Compound, Symmetry, Method, net magnetic moment μ [μB/atom]
TiHf6N8, "Fm-3m, cubic", DFT (PBEsol), 0.00
Cd2SiS4, "I-42m, tetragonal", r²SCAN+rVV10, 0.00
Al7La7BaLi16SiO32, "I-4, tetragonal", hybrid DFT (HSE06), 0.00
BiPbRbF6, "Cm, monoclinic", r²SCAN+U, 0.00
Re2MoC, "P3m1, trigonal", DFT (r2SCAN), 0.00
divanadium pentoxide, "Ama2, orthorhombic", hybrid DFT (HSE06), 0.00
RhCo2Mn2Sb2, "P-4m2, tetragonal", DFT (r2SCAN), 0.00
Zn8Ge6IrNbO24, "P-1, triclinic", r²SCANh, 0.00